DFT results

| crystal | system | functional | remark | lowest-lying phonon scattering resonance frequency, phase-shift derived, sharp or broad [THz] |
|---|---|---|---|---|
| 3C-silicon carbide | Cr_i, charge state +1, 5 unpaired electrons | r2SCAN + T-matrix | not checked against measurements; the defect's scattering is probably a little low; a charged defect's resonance can depend on the cell's size; leaves out scattering by the defect's spin or reorientation | 6.8 |
| aluminum nitride | As_Al, neutral charge state | PBEsol (partly with r2SCAN force constants) + T-matrix | not checked against measurements | 3.3 |